Calculated properties

PET-OMat-S (machine-learned potential) gives Sn4ZnSe5 (R-3m) an elastic constant C11 of 42.83 GPa, an elastic constant C12 of 62.63 GPa, an elastic constant C13 of 42.06 GPa, an elastic constant C33 of 75.12 GPa and an elastic constant C44 of 8.37 GPa.

SevenNet-l3i5 (machine-learned potential) gives Sn3ZnBa (I4mm) an elastic constant C11 of 36.79 GPa, an elastic constant C12 of 36.52 GPa, an elastic constant C13 of 33.68 GPa, an elastic constant C33 of 46.04 GPa and an elastic constant C44 of 5.79 GPa.

PET-MAD-S 1.6 (machine-learned potential) gives SnSrNa2Se4 (I-42m) an elastic constant C11 of 53.53 GPa, an elastic constant C12 of 9.95 GPa, an elastic constant C13 of 15.73 GPa, an elastic constant C33 of 47.75 GPa and an elastic constant C44 of 7.83 GPa.

MACE-MPA-0 (machine-learned potential) predicts that InPd4Mn2As (R-3m) has an elastic constant C11 of 186.9 GPa, an elastic constant C12 of 115.8 GPa, an elastic constant C13 of 88.24 GPa, an elastic constant C33 of 221.0 GPa and an elastic constant C44 of 13.04 GPa.

PET-MAD-S 1.6 (machine-learned potential) predicts that Y4Po3Te (Pm-3m) has an elastic constant C11 of 127.5 GPa, an elastic constant C12 of 15.31 GPa and an elastic constant C44 of -1.87 GPa.

PBEsol gives Cd2Ga3 (R-3m) an elastic constant C11 of 63.66 GPa, an elastic constant C12 of 62.19 GPa, an elastic constant C13 of 48.11 GPa, an elastic constant C33 of 51.04 GPa and an elastic constant C44 of 5.87 GPa.

HSE06 predicts that Ti5Pt4Al (P4/mmm) (remark: doubtful: the cell is unstable against strain in DFT) has an elastic constant C11 of 196.3 GPa, an elastic constant C12 of 225.2 GPa, an elastic constant C13 of 118.9 GPa, an elastic constant C33 of 342.7 GPa and an elastic constant C44 of 72.61 GPa.

LDA predicts that TiAu2F6 (P-31m) (remark: doubtful: the cell is unstable against strain in DFT) has an elastic constant C11 of 89.32 GPa, an elastic constant C12 of 73.89 GPa, an elastic constant C13 of 87.08 GPa, an elastic constant C33 of 215.9 GPa and an elastic constant C44 of -20.00 GPa.

PBEsol gives SnSiP2 (I-42d) (remark: doubtful: the cell is unstable against strain in DFT) an elastic constant C11 of 111.9 GPa, an elastic constant C12 of 72.24 GPa, an elastic constant C13 of 40.70 GPa, an elastic constant C33 of 49.33 GPa and an elastic constant C44 of 23.71 GPa.

PET-OMat-S (machine-learned potential) gives Al3Ni4La2Si (P-4m2) an elastic constant C11 of 147.9 GPa, an elastic constant C12 of 55.90 GPa, an elastic constant C13 of 87.77 GPa, an elastic constant C33 of 115.1 GPa and an elastic constant C44 of -8.38 GPa.

PET-OMat-S (machine-learned potential) predicts that HfMnRhNi (F-43m) (remark: doubtful: the cell is unstable against strain in DFT) has an elastic constant C11 of 130.3 GPa, an elastic constant C12 of 154.1 GPa and an elastic constant C44 of 73.52 GPa.

PET-MAD-S 1.6 (machine-learned potential) predicts that Cu2HgSbS4 (I-42m) has an elastic constant C11 of 78.84 GPa, an elastic constant C12 of 58.52 GPa, an elastic constant C13 of 58.60 GPa, an elastic constant C33 of 82.08 GPa and an elastic constant C44 of 0.03 GPa.